First-principles data

Al2PAs in P3m1, neutral H interstitial, 48-atom cell by AM05 (remark: doubtful) → total spin magnetic moment of the cell 0.110 μ_B, maximum local spin moment 0.004 μ_B
NaSnP in Cmc21, S substituting for P, under +1% of biaxial strain in the (10-10) plane (on the ordered crystal's own axes), 1 in 8 by SCAN (remark: doubtful: the moment doesn't fit the electron count, so bands are partly filled on this k-mesh) → total spin magnetic moment of the cell 0.555 μ_B, maximum local spin moment 0.067 μ_B
Pb3ZrTi2O9 in Pm, bismuth atom occupying a lead lattice site (4-fold site), on 1 of 6 sublattice sites by HSE06 (remark: doubtful) → total spin magnetic moment of the cell 0.500 μ_B, maximum local spin moment 0.151 μ_B
InAlS3 in R-3, chlorine atom occupying a sulfur lattice site, on 1 of 18 sublattice sites by PBE (remark: doubtful: the moment doesn't fit the electron count, so bands are partly filled on this k-mesh) → total spin magnetic moment of the cell 0.875 μ_B, maximum local spin moment 0.154 μ_B
BC8, sheet, close pair by RPBE (remark: doubtful) → total spin magnetic moment of the cell 0.220 μ_B, maximum local spin moment 0.010 μ_B
InAl3N4 in P3m1, neutral nitrogen vacancy defect (site 1 of 4), periodic cell with 32 atoms by PBE (remark: doubtful) → total spin magnetic moment of the cell 0.406 μ_B, maximum local spin moment 0.014 μ_B
orthorhombic PbF2, indium atom occupying a lead lattice site, on 1 of 8 sublattice sites by r2SCAN → total spin magnetic moment of the cell 1 μ_B, maximum local spin moment 0.476 μ_B
Mg2Si in Fm-3m, neutral silicon interstitial, periodic cell with 24 atoms by PBEsol (remark: doubtful: the moment doesn't fit the electron count, so bands are partly filled on this k-mesh) → total spin magnetic moment of the cell 1.021 μ_B, maximum local spin moment 0.052 μ_B
GeSi2N4 in Imma, carbon atom occupying a nitrogen lattice site (next to 1 Ge and 3 Si), on 1 of 16 sublattice sites by PBE (remark: doubtful) → total spin magnetic moment of the cell 0.458 μ_B, maximum local spin moment 0.122 μ_B
CsCrS2 in R-3m, bromine atom occupying a sulfur lattice site, on 1 of 14 sublattice sites by PBEsol (remark: doubtful: the moment doesn't fit the electron count, so bands are partly filled on this k-mesh) → total spin magnetic moment of the cell 21.55 μ_B, maximum local spin moment 2.800 μ_B
InGaSeTe in P-6m2, Hg substituting for In, 1 in 8 by PBE+D3 (remark: doubtful: a missing or small moment may come from starting with too little spin, or none) → total spin magnetic moment of the cell 0.000 μ_B, maximum local spin moment 0.000 μ_B
Bi2GeO5 in Cmc21, neutral fluorine in an interstitial position, periodic cell with 32 atoms by r2SCAN → total spin magnetic moment of the cell 1 μ_B, maximum local spin moment 0.257 μ_B